DFT results

* TiCrCl5 (Immm): DFT (PBEsol) energy of formation -1.20 eV per atom